Calculated properties

r²SCAN+U gives LiNiMn3F12 (space group Fdd2, orthorhombic) (remark: the magnetic order is undecided) a maximum local moment m_max of 3.37 μ_B, a μ0M of 0.81 T and an energy by which FM order is favored over the best competing order of 0.7 meV per magnetic atom. PBE gives Li3RuO4 (space group P2/c) a formation enthalpy of -1.62 eV atom⁻¹. PBE gives PbLu2O4 (space group Cmcm) a formation enthalpy of -2.72 eV atom⁻¹. PBEsol gives PbMnO(BO3) (space group Pnma, orthorhombic) a maximum local moment m_max of 3.07 μ_B, a μ0M of 0.00 T and an energy by which FM order is favored over the best competing order of -3 meV per magnetic atom.